First-principles data

TiN(111), with a full layer of O in the places of the next N, and H on one O in three, reaction O-[C6H11]* + HfCl4 → O-HfCl3* + [C6H11]Cl at a full inhibitor layer of 3-hexyne (bound by hexyne + H* → C6H11*; 3.1 per nm²), less one molecule per cell,, 1.62 nm² cell, gas at 10 Pa by transition-state theory on optB88-vdW//r²SCAN+rVV10 (remark: not checked against measurements; from a constrained structure, not a true saddle; with estimated vibrations) => log10 of the rate constant of the reaction from the adsorbed state in s⁻¹ (250 °C) -24.4
m-HfO2(-111) with surface hydroxyls present as bridging OH (2.3 nm⁻²) and terminal OH (2.3 nm⁻²), butanethiol adsorbed, 1.31 nm² supercell by transition-state theory on optB88-vdW//r²SCAN+rVV10 (remark: not checked against measurements) => Arrhenius activation energy of molecular desorption (250 °C) 1.15 eV, log10 of the rate constant of molecular desorption in s⁻¹ (150 °C) 4.2, log10 of the rate constant of molecular desorption in s⁻¹ (250 °C) 6.9, log10 of the rate constant of molecular desorption in s⁻¹ (350 °C) 8.6, log10 of the rate constant of molecular desorption in s⁻¹ (450 °C) 9.9